r2SCAN+rVV10 gives the reaction Si-O + CH3OH → Si-OCH3 + H-O of one molecule with one Si-O bond in HfSiO4 glass (for cleavage of one typical 1.63 Å bond between the Si under attack (bound to 4 O) and the departing O (bound to 1 Si and 1 Hf, bond angle 137°)) (remark: a learned potential made the glass; other bonds change too; the highest of 2 saddles; the attacked bond doesn't fully break; a higher saddle may lie on the way) a ΔZPE‡ relative to the separated gas molecule and glass host of 0.13 eV. r2SCAN+rVV10 predicts that the reaction As-As + HCl → As-Cl + H-As of one molecule with one As-As bond in As2Se3 glass (single bond picked as typical, 2.48 Å, attacked As with Se/As neighbour counts 2/1, leaving As with Se/As counts 2/1, angles 97° and 102° to the bond) (remark: a learned potential made the glass; the attacked bond doesn't fully break) has a ΔZPE‡ relative to the separated gas molecule and glass host of -0.06 eV and a zero-point energy correction to the reaction energy (relative to the free gas and the empty glass) of 0.06 eV.